First-principles data

Q: What does PET-MAD give for the intermetallic MnCo5Ga4(11-20) surface [R-3m]?
A: The MLIP molecular adsorption energy of N2 (MLIP-relaxed structures) is -0.89 eV.

Q: What does PET-MAD give for the Hf3BN2(010) surface [Immm]?
A: The MLIP molecular adsorption energy of N2 (MLIP-relaxed structures) is -0.93 eV.

Task: estimate the PET-MAD result for the intermetallic Li2Sm2Zn15(0001) surface [R-3m].
Answer: MLIP molecular adsorption energy of N2 (MLIP-relaxed structures) -0.45 eV

Q: What does PET-MAD give for the (110) surface of B2 FeCo [Pm-3m]?
A: The MLIP molecular adsorption energy of N2 (MLIP-relaxed structures) is -1.55 eV.

Q: What does PET-MAD give for the Dy2SeS(10-14) surface [R-3m]?
A: The MLIP molecular adsorption energy of N2 (MLIP-relaxed structures) is -0.30 eV.

Task: estimate the PET-MAD result for the Sc6CN2(20-1) surface [C2/m].
Answer: MLIP molecular adsorption energy of N2 (MLIP-relaxed structures) -3.11 eV

Task: estimate the PET-MAD result for the Ni4SiB(114) surface [Pnma].
Answer: MLIP molecular adsorption energy of N2 (MLIP-relaxed structures) -0.71 eV

Task: estimate the PET-MAD result for the (010) surface plane of Na2MnAs2 (sodium manganese arsenide) [Ibam].
Answer: MLIP molecular adsorption energy of N2 (MLIP-relaxed structures) -0.06 eV